First-principles data

MgSiO3 in R32, neutral O vacancy (next to 2 Mg and 2 Si), 40-atom cell, from the pure elements / DFT-PBE / energy of formation 6.0 eV
rhombohedral GeSb₂Te₄ (GST-124) in R-3m, neutral Te_Ge center, 28-atom cell, from the pure elements / DFT-r2SCAN / energy of formation 0.2 eV
monoclinic ordered Si₀.₅Ge₂.₅N₄ in Pm, neutral V_N center (site 1 of 8), 28-atom cell, from the pure elements / MACE-MPA-0 (machine-learned potential) / energy of formation 2.0 eV
trigonal GaIn₂PbSr₂ in P3m1, neutral Gaᵢ center, 24-atom cell, from the pure elements / MACE-MPA-0 (machine-learned potential) / energy of formation 0.5 eV